Simulation summary

r²SCAN+rVV10 gives a shorted capacitor of polar (Pca21) HfO2 (001) between Mo(110) electrodes (8 cation planes thick, bcc Mo strained to fit the film, abrupt single-domain model, polarization counted from cubic fluorite, with 1 O removed for each outermost cation at its top interface, polarized away from the top interface) (remark: not checked against measurements) a through-thickness electric field in the film (positive along P, negative against it) of 4.2 MV/cm.

RPBE on r²SCAN+rVV10 geometries gives (001)-oriented polar orthorhombic ZrO2 (space group Pca2_1) between short-circuited nitrogen-terminated VN(111) electrodes (8-cation-layer film, NaCl-type VN coherently strained to it, single domain, atomically abrupt interfaces, cubic fluorite as the polarization reference) (remark: not checked against measurements; the electrode is strained by up to 5.0%; an electrode reconstructed) a through-thickness electric field in the film (positive along P, negative against it) of 4.8 MV/cm.

TASK on r²SCAN+rVV10 geometries predicts that a short-circuited Pt(110)/HfO2(001)/Pt(110) capacitor with a monoclinic (P21/c) film (8 cation planes, film clamped to the polar phase's lattice, twofold axis a along the polar phase's long axis, fcc Pt strained to the film, abrupt single-domain model) (remark: not checked against measurements; the electrode is strained by up to 6.2%; an electrode reconstructed) has a magnitude of E⊥ in the film of 0.0 MV/cm.

LDA on r²SCAN+rVV10 geometries predicts that (001)-oriented polar orthorhombic ZrO2 (space group Pca2_1) between short-circuited titanium-terminated TiN(111) electrodes (8 cation planes thick, rock-salt TiN strained to fit the film, abrupt single-domain model, polarization counted from cubic fluorite, with 1/2 O added for each outermost cation at its top interface, polarized away from the top interface) (remark: not checked against measurements; a band edge is near the Fermi level in r2SCAN+rVV10, so carriers may spill into the film) has a through-thickness electric field in the film (positive along P, negative against it) of -1.3 MV/cm.

r²SCAN+rVV10 predicts that a shorted capacitor of polar (Pca21) HfO2 (001) between W(110) electrodes (8 cation planes thick, bcc W strained to fit the film, abrupt single-domain model, polarization counted from cubic fluorite, with 1/2 O removed and 1/2 N added for each outermost cation at its top interface, polarized toward the top interface) (remark: not checked against measurements) has a through-thickness electric field in the film (positive along P, negative against it) of -2.0 MV/cm.

TASK on r²SCAN+rVV10 geometries gives (001)-oriented polar orthorhombic Hf0.5Zr0.5O2 (space group Pca2_1) between short-circuited oxygen-terminated IrO2(100) electrodes (8 cation planes thick, ordered alloy, rutile IrO2 strained to fit the film, abrupt single-domain model, polarization counted from cubic fluorite, with 1/2 O removed and 1/2 F added for each outermost cation at its top interface, polarized toward the top interface) (remark: not checked against measurements; an electrode reconstructed; the film became distorted at an interface) a through-thickness electric field in the film (positive along P, negative against it) of -10.8 MV/cm.

PBEsol on r²SCAN+rVV10 geometries gives a shorted capacitor of polar (Pca21) Hf0.5Zr0.5O2 (001) between Cu(111) electrodes (8 cation planes thick, ordered alloy, fcc Cu strained to fit the film, abrupt single-domain model, polarization counted from cubic fluorite) (remark: not checked against measurements) a through-thickness electric field in the film (positive along P, negative against it) of 4.7 MV/cm.

RPBE on r²SCAN+rVV10 geometries gives a short-circuited W(110)/Hf0.5Zr0.5O2(001)/W(110) capacitor with a polar Pca2_1 film (8 cation planes thick, ordered alloy, bcc W strained to fit the film, abrupt single-domain model, polarization counted from cubic fluorite, with Mg in place of all the outermost cations and 1 O removed for each outermost cation at its top interface, polarized away from the top interface) (remark: not checked against measurements; the film became distorted at an interface) a through-thickness electric field in the film (positive along P, negative against it) of -4.3 MV/cm.

TASK on r²SCAN+rVV10 geometries predicts that a wurtzite Al0.67Sc0.33N(0001) capacitor with Ru(0001) electrodes under short-circuit boundary conditions (8 cation planes thick, ordered alloy with zigzag chains of the rarer cation, hcp Ru strained to fit the film, abrupt single-domain model, with 1 N added for each outermost cation at its top interface, polarized away from the top interface) (remark: not checked against measurements) has a through-thickness electric field in the film (positive along P, negative against it) of -6.0 MV/cm.

r²SCAN+rVV10 gives a shorted capacitor of polar (Pca21) HfO2 (111) between Ru(0001) electrodes (6 cation planes thick, hcp Ru strained to fit the film, abrupt single-domain model, polarization counted from cubic fluorite, with 1/2 O removed and 1/2 F added for each outermost cation at its top interface, polarized away from the top interface) (remark: not checked against measurements) a through-thickness electric field in the film (positive along P, negative against it) of 3.3 MV/cm.

LDA on r²SCAN+rVV10 geometries predicts that a shorted Hf0.5Zr0.5O2-based FeCAP (Pca21 phase, (111) orientation) with Pt(111) electrodes (single-domain ordered-alloy film of 8 cation layers, abrupt interfaces, fcc-Pt coherently strained to the film, cubic fluorite as the polarization reference) (remark: not checked against measurements; an electrode reconstructed) has a through-thickness electric field in the film (positive along P, negative against it) of -0.1 MV/cm.

PBEsol on r²SCAN+rVV10 geometries predicts that a metal–ferroelectric–metal stack (Pca2_1 Hf0.5Zr0.5O2 (001) film, ZrN (001) electrodes, short-circuited) (8 cation monolayers, chemically ordered, rocksalt ZrN epitaxially strained to the ferroelectric, atomically sharp interfaces, monodomain, P referenced to the Fm-3m fluorite phase) (remark: not checked against measurements) has a through-thickness electric field in the film (positive along P, negative against it) of -0.3 MV/cm.